Simulation summary

β-Ga2O3 (space group C2/m), P on O's site, threefold (two tetrahedral Ga neighbors) O site, charge +1, P relaxed off the site by DFT (r2SCAN) -> interatomic distance between P and the closest of the oxygen atoms neighboring it or its unrelaxed position 1.73 Å, P–O stretching force constant for the nearest O among the neighbors of P and of its initial site 13.0 eV/Å², P–Ga distance for the 2 nearest Ga atoms among the neighbors of P and of its initial site 2.22 Å, k_stretch(P–Ga) for the 2 nearest Ga neighbouring P or its starting site 12.9 eV/Å², P–Ga distance for the 3rd nearest Ga atom among the neighbors of P and of its initial site 2.24 Å, P–Ga stretching force constant for the 3rd nearest Ga among the neighbors of P and of its initial site 12.3 eV/Å²
baddeleyite-type HfO2, P_O defect, O site with CN = 3, charge q = +5, P off-site after optimization, akin to a close interstitial–vacancy pair by DFT (r2SCAN) -> interatomic distance between P and the closest of the oxygen atoms neighboring it or its unrelaxed position 1.57 Å, P–O stretching force constant for the nearest O among the neighbors of P and of its initial site 28.6 eV/Å², phosphorus–oxygen separation (2nd closest O atom neighbouring P or its initial position) 1.58 Å, P–O bond-stretching force constant k (2nd closest O among the neighbours of P and of its original site) 26.9 eV/Å², P–O distance for the 3rd nearest O atom among the neighbors of P and of its initial site 1.62 Å, P–O stretching force constant for the 3rd nearest O among the neighbors of P and of its initial site 20.7 eV/Å²